DFT results

- ordered Cd$_{0.25}$Zn$_{0.75}$O [#215]: derived from AMSET without the carriers' screening of phonons (r²SCAN's bands fitted to HSE06's, with spin-orbit coupling), and from the phonons' Boltzmann equation (r²SCAN+rVV10) maximum n-type thermoelectric figure of merit at 900 K (κ$_{L}$ scaled from 300 K) 0.077
- La$_{2}$ZnO$_{4}$ [#62]: derived from AMSET without the carriers' screening of phonons (r²SCAN's bands fitted to HSE06's, with spin-orbit coupling), and from the phonons' Boltzmann equation (r²SCAN) maximum n-type thermoelectric figure of merit at 900 K (κ$_{L}$ scaled from 300 K) 0.095